formula, symmetry, system, functional, remark, result
Hf2CSi, Imm2, "Sn substituting for Si, 12.5% Sn", SCAN, -, density of states N(E) averaged over approximately E_F ± 0.4 eV 0.583 states/eV per atom
N2 Ta1 W1, Pmc21, -, GGA-PBE, -, density of states N(E) averaged over approximately E_F ± 0.2 eV 0.410 states/eV per atom
zinc tungsten oxide, C2/c, -, rVV10, -, theoretical energy gap 3.07 eV
Nb1 S4 W1, P-6m2, "point defect Nb_{W}^{0}, supercell size: 24 atoms, reference: pure elements", vdW-DF-C09, doubtful: it includes the strain energy of another functional's geometry, ΔE_f -0.84 eV